Relaxed structures from a DFT study of these cases:
- the reaction Co(NMe2)* + Cl* + HNMe2(g) → Co(NMe2)2* + HCl(g) at a top Co atom (originally bonded to 5 Cl) on CoCl2(10-14)
- the reaction Co(NMe2)2* → Co vacancy + Co(NMe2)2(g) at a top Co atom (originally bonded to 5 Cl) on CoCl2(10-14)
- the reaction Co* + 2 Cl* → Co vacancy + CoCl2(g) at a top Co atom (originally bonded to 5 Cl) on CoCl2(10-14)
- the reaction Co* + 2 Cl* + 2 HNMe2(g) → Co vacancy + Co(NMe2)2(g) + 2 HCl(g) at a top Co atom (originally bonded to 5 Cl) on CoCl2(10-14)
- the etch reaction CoCl2(s) + 2 HNMe2(g) → Co(NMe2)2(g) + 2 HCl(g) of bulk CoCl2 (R-3m)
- a top Co atom (originally bonded to 5 Cl) carrying 1 NMe2 (the surface has 1 Cl fewer) on CoCl2(10-14)
- a top Co atom (originally bonded to 5 Cl) carrying 2 NMe2 (the surface has 2 Cl fewer) on CoCl2(10-14)

They can include metastable forms and reference structures, such as a clean host or a free molecule. Learned potentials proposed many of the starting structures, and made any amorphous part.

A slab (C4Cl46Co24H12N2, net moment 72 μB), relaxed in r2SCAN+rVV10 with the first 18 atoms held:
88
Lattice="12.6963 0 0 4.9352 11.6979 0 0 0 27.5" pbc="T T F"
Cl 12.586 0.162 6.004
Cl 2.826 2.115 6
Cl 5.766 4.064 6.002
Cl 8.706 6.013 6.003
Cl 11.646 7.96 6.004
Cl 14.584 9.909 6.005
Cl 7.898 0.851 6.411
Cl 10.836 2.801 6.411
Cl 13.774 4.753 6.413
Cl 4.016 6.702 6.414
Cl 6.955 8.65 6.414
Cl 9.894 10.598 6.411
Co 10.335 0.365 6.519
Co 13.272 2.317 6.518
Co 3.514 4.268 6.518
Co 6.454 6.216 6.52
Co 9.395 8.165 6.52
Co 12.332 10.114 6.519
Co 7.786 1.019 8.8
Co 10.729 2.966 8.811
Cl 3.38 4.46 8.848
Co 13.673 4.903 8.831
Co 3.917 6.852 8.834
Co 6.853 8.803 8.836
Co 9.79 10.755 8.822
Cl 10.189 0.573 8.857
Cl 5.393 1.417 8.861
Cl 13.127 2.509 8.851
Cl 8.34 3.382 8.851
Cl 11.298 5.322 8.903
Cl 6.328 6.418 8.85
Cl 9.269 8.374 8.855
Cl 12.2 10.327 8.858
Cl 7.4 11.151 8.917
Cl 14.242 7.253 8.955
Cl 4.47 9.197 8.954
Cl 7.712 1.139 11.226
Cl 10.645 3.041 11.235
Co 5.317 1.529 11.29
Co 8.264 3.504 11.276
Cl 5.861 3.909 11.299
Cl 13.623 4.917 11.259
Cl 8.855 5.861 11.341
Cl 3.908 6.871 11.273
Cl 6.841 8.855 11.277
Cl 9.754 10.854 11.261
Cl 2.916 1.906 11.357
Co 11.257 5.382 11.361
Co 14.23 7.259 11.43
Co 4.447 9.212 11.428
Co 7.356 11.207 11.372
Cl 11.85 7.756 11.464
Cl 4.935 11.597 11.465
Cl 14.74 9.667 11.572
H 9.857 1.005 13.051
H 12.126 10.978 13.221
Co 5.791 4.143 13.638
Cl 5.287 1.645 13.708
Co 2.848 2.044 13.705
Cl 8.17 3.593 13.7
Co 8.856 6.043 13.688
Cl 11.173 5.341 13.76
Cl 14.268 7.095 13.809
Co 12.019 7.909 13.82
Cl 4.506 9.13 13.836
Cl 7.377 11.276 13.779
Co 17.546 11.605 13.828
Co 14.775 9.811 13.951
C 10.015 1.026 14.13
Cl 3.559 4.214 14.245
Cl 6.589 6.256 14.221
Cl 13.323 2.122 14.344
C 12.043 10.734 14.281
H 10.563 1.943 14.38
Cl 9.711 8.102 14.352
H 10.985 10.555 14.507
H 9.038 1.091 14.619
N 12.868 9.563 14.593
N 15.674 11.524 14.551
H 12.352 11.609 14.864
C 12.818 9.303 16.042
C 15.832 11.533 16.013
H 11.478 0.704 16.348
H 13.432 8.434 16.291
H 16.339 10.624 16.346
H 11.79 9.116 16.379
H 14.857 11.591 16.515
H 13.188 10.163 16.614

A slab (C4Cl46Co24H12N2, net moment 72 μB), relaxed in r2SCAN+rVV10 with the first 18 atoms held:
88
Lattice="12.6963 0 0 4.9352 11.6979 0 0 0 27.5" pbc="T T F"
Cl 12.586 0.162 6.004
Cl 2.826 2.115 6
Cl 5.766 4.064 6.002
Cl 8.706 6.013 6.003
Cl 11.646 7.96 6.004
Cl 14.584 9.909 6.005
Cl 7.898 0.851 6.411
Cl 10.836 2.801 6.411
Cl 13.774 4.753 6.413
Cl 4.016 6.702 6.414
Cl 6.955 8.65 6.414
Cl 9.894 10.598 6.411
Co 10.335 0.365 6.519
Co 13.272 2.317 6.518
Co 3.514 4.268 6.518
Co 6.454 6.216 6.52
Co 9.395 8.165 6.52
Co 12.332 10.114 6.519
Co 7.786 1.018 8.8
Co 10.73 2.964 8.814
Cl 3.379 4.461 8.849
Co 13.673 4.904 8.831
Co 3.917 6.853 8.834
Co 6.853 8.803 8.835
Co 9.789 10.757 8.82
Cl 10.19 0.573 8.858
Cl 5.393 1.419 8.858
Cl 13.128 2.511 8.853
Cl 8.343 3.38 8.853
Cl 11.298 5.32 8.905
Cl 6.328 6.418 8.85
Cl 9.27 8.375 8.854
Cl 12.2 10.328 8.858
Cl 7.398 11.151 8.916
Cl 14.241 7.254 8.951
Cl 4.47 9.196 8.955
Cl 7.709 1.137 11.227
Cl 10.649 3.041 11.243
Co 5.315 1.534 11.286
Co 8.268 3.501 11.279
Cl 5.864 3.91 11.3
Cl 13.624 4.926 11.264
Cl 8.857 5.859 11.343
Cl 3.905 6.871 11.272
Cl 6.847 8.853 11.274
Cl 9.755 10.858 11.257
Cl 2.914 1.906 11.356
Co 11.258 5.384 11.36
Co 14.229 7.27 11.424
Co 4.452 9.21 11.43
Co 7.357 11.207 11.372
Cl 11.847 7.76 11.459
Cl 4.936 11.593 11.471
Cl 14.741 9.669 11.571
H 9.821 0.955 13.05
H 12.065 10.951 13.207
Co 5.752 4.11 13.641
Cl 5.283 1.651 13.709
Co 2.809 2.016 13.705
Cl 8.174 3.589 13.702
Co 8.817 6.018 13.691
Cl 11.181 5.368 13.764
Cl 14.273 7.136 13.811
Co 11.958 7.881 13.819
Cl 4.53 9.12 13.832
Cl 7.391 11.271 13.777
Co 17.504 11.558 13.834
Co 14.713 9.758 13.954
C 9.969 0.969 14.13
Cl 3.508 4.189 14.236
Cl 6.545 6.22 14.224
Cl 9.645 8.088 14.338
C 11.974 10.709 14.267
H 10.515 1.884 14.39
Cl 13.281 2.071 14.356
H 10.914 10.533 14.487
H 8.988 1.032 14.611
N 12.797 9.541 14.589
N 15.628 11.466 14.552
H 12.28 11.585 14.85
C 12.744 9.29 16.039
C 15.788 11.477 16.013
H 11.432 0.65 16.348
H 13.361 8.426 16.296
H 16.299 10.569 16.345
H 11.715 9.1 16.374
H 14.814 11.532 16.517
H 13.107 10.156 16.606

A slab (C4Cl46Co24H12N2, net moment 72 μB), relaxed in r2SCAN+rVV10 with the first 18 atoms held:
88
Lattice="12.6963 0 0 4.9352 11.6979 0 0 0 27.5" pbc="T T F"
Cl 12.586 0.162 6.004
Cl 2.826 2.115 6
Cl 5.766 4.064 6.002
Cl 8.706 6.013 6.003
Cl 11.646 7.96 6.004
Cl 14.584 9.909 6.005
Cl 7.898 0.851 6.411
Cl 10.836 2.801 6.411
Cl 13.774 4.753 6.413
Cl 4.016 6.702 6.414
Cl 6.955 8.65 6.414
Cl 9.894 10.598 6.411
Co 10.335 0.365 6.519
Co 13.272 2.317 6.518
Co 3.514 4.268 6.518
Co 6.454 6.216 6.52
Co 9.395 8.165 6.52
Co 12.332 10.114 6.519
Co 7.783 1.028 8.803
Co 10.729 2.969 8.822
Cl 8.351 3.39 8.846
Cl 3.368 4.47 8.849
Co 13.668 4.897 8.825
Co 3.923 6.85 8.822
Cl 14.22 7.277 8.806
Co 6.854 8.805 8.84
Co 9.781 10.766 8.82
Cl 10.193 0.575 8.857
Cl 5.392 1.423 8.859
Cl 13.131 2.52 8.859
Cl 11.308 5.324 8.946
Cl 6.32 6.416 8.853
Cl 9.27 8.374 8.853
Cl 12.199 10.329 8.857
Cl 7.386 11.148 8.917
Cl 4.467 9.186 8.978
Co 14.146 7.398 11.146
Cl 7.713 1.143 11.216
Cl 10.655 3.026 11.249
Cl 9.753 10.86 11.241
Co 5.325 1.523 11.307
Co 8.263 3.499 11.275
Cl 5.857 3.916 11.285
Cl 13.649 5.024 11.277
Cl 8.865 5.857 11.342
Cl 3.812 6.871 11.266
Cl 6.861 8.838 11.275
Cl 2.913 1.911 11.35
Co 11.254 5.351 11.445
Co 7.363 11.208 11.385
Cl 11.865 7.766 11.538
Co 4.492 9.188 11.483
Cl 4.931 11.581 11.486
Cl 14.755 9.632 11.59
H 9.755 1.124 13.196
H 14.575 6.853 13.325
Co 5.718 4.091 13.63
Cl 5.267 1.677 13.715
Co 2.789 1.973 13.706
Cl 8.149 3.581 13.676
Co 8.816 6.002 13.698
Cl 11.13 5.324 13.802
Co 11.807 8.414 13.814
Cl 4.578 9.138 13.849
Cl 7.441 11.267 13.763
Co 17.397 11.516 13.846
Co 14.363 9.973 13.909
Cl 12.128 10.684 13.932
Cl 3.451 4.183 14.202
Cl 6.525 6.194 14.224
C 9.904 1.033 14.272
Cl 9.575 8.114 14.32
Cl 13.256 1.995 14.388
C 14.379 6.988 14.396
H 10.482 1.901 14.611
N 13.629 8.213 14.641
N 15.531 11.471 14.572
H 13.839 6.098 14.738
H 8.922 1.069 14.756
H 15.36 7.013 14.884
C 15.679 11.335 16.031
C 13.442 8.36 16.096
H 12.877 9.268 16.319
H 16.204 10.408 16.272
H 11.305 0.481 16.453
H 12.898 7.502 16.51
H 14.698 11.322 16.526
H 14.41 8.415 16.609

A slab (C4Cl46Co24H12N2, net moment 72 μB), relaxed in r2SCAN+rVV10 with the first 18 atoms held:
88
Lattice="12.6963 0 0 4.9352 11.6979 0 0 0 27.5" pbc="T T F"
Cl 12.586 0.162 6.004
Cl 2.826 2.115 6
Cl 5.766 4.064 6.002
Cl 8.706 6.013 6.003
Cl 11.646 7.96 6.004
Cl 14.584 9.909 6.005
Cl 7.898 0.851 6.411
Cl 10.836 2.801 6.411
Cl 13.774 4.753 6.413
Cl 4.016 6.702 6.414
Cl 6.955 8.65 6.414
Cl 9.894 10.598 6.411
Co 10.335 0.365 6.519
Co 13.272 2.317 6.518
Co 3.514 4.268 6.518
Co 6.454 6.216 6.52
Co 9.395 8.165 6.52
Co 12.332 10.114 6.519
Co 7.786 1.02 8.799
Co 10.731 2.962 8.817
Cl 3.379 4.461 8.849
Co 13.672 4.904 8.832
Cl 6.328 6.418 8.85
Co 3.918 6.85 8.835
Co 6.853 8.804 8.832
Co 9.788 10.756 8.817
Cl 10.189 0.571 8.858
Cl 5.394 1.42 8.856
Cl 13.129 2.51 8.853
Cl 8.345 3.38 8.855
Cl 11.298 5.318 8.909
Cl 9.271 8.374 8.853
Cl 12.201 10.329 8.857
Cl 7.396 11.153 8.909
Cl 14.241 7.254 8.953
Cl 4.467 9.195 8.952
Cl 7.71 1.137 11.226
Cl 10.649 3.035 11.25
Cl 9.751 10.86 11.249
Co 5.316 1.533 11.284
Cl 2.914 1.91 11.349
Co 8.268 3.502 11.281
Cl 5.865 3.911 11.3
Cl 13.628 4.926 11.266
Cl 3.905 6.872 11.272
Cl 6.847 8.856 11.268
Co 11.261 5.378 11.367
Cl 8.86 5.857 11.35
Co 14.229 7.27 11.426
Co 4.452 9.214 11.423
Co 7.353 11.211 11.366
Cl 11.848 7.757 11.464
Cl 4.933 11.596 11.464
Cl 14.741 9.67 11.57
H 9.738 0.964 13.14
H 12.032 10.882 13.123
Co 5.746 4.105 13.642
Cl 5.277 1.653 13.704
Co 2.798 2.014 13.698
Cl 8.173 3.583 13.708
Co 8.81 6.007 13.698
Cl 11.186 5.367 13.771
Cl 14.278 7.145 13.819
Co 11.949 7.868 13.825
Cl 4.539 9.124 13.822
Cl 7.393 11.275 13.77
Co 17.489 11.553 13.825
Co 14.698 9.753 13.953
C 9.949 0.962 14.21
Cl 3.499 4.185 14.232
Cl 6.537 6.213 14.223
C 11.952 10.697 14.195
Cl 13.268 2.066 14.345
Cl 9.635 8.076 14.347
H 10.514 1.871 14.45
H 10.894 10.534 14.436
N 12.776 9.546 14.568
N 15.624 11.45 14.573
H 12.266 11.601 14.726
H 8.999 1.025 14.751
C 12.714 9.349 16.024
C 15.837 11.423 16.028
H 13.34 8.503 16.32
H 16.371 10.514 16.317
H 11.483 0.595 16.364
H 11.685 9.158 16.359
H 13.061 10.242 16.56
H 14.883 11.452 16.569
